DFT results

CrBrCl2 (space group Cmcm) | r2SCAN meta-GGA | volume per atom: 27 Å^3/atom
orthorhombic ordered W<sub>0.5</sub>Mo<sub>0.5</sub>O<sub>2</sub> (space group Cmmm) | r²SCAN+U | largest atom-resolved magnetic moment: 1.74 μB | saturation magnetic polarisation J<sub>s</sub>: 0.66 T | energy by which FM order is favored over the best competing order: 18 meV per magnetic atom
Na3Sc2TiSe6 (space group P-3m1) | r2SCAN meta-GGA (remark: the magnetic order is undecided) | largest atom-resolved magnetic moment: 0.87 μB | saturation magnetic polarisation J<sub>s</sub>: 0.04 T | absolute spin polarisation at the Fermi level: 100 % | energy by which FM order is favored over the best competing order: 0.0 meV per magnetic atom
tetragonal Al4 Ge5 Pt1 (space group P-4m2) | r2SCAN meta-GGA | volume per atom: 20 Å^3/atom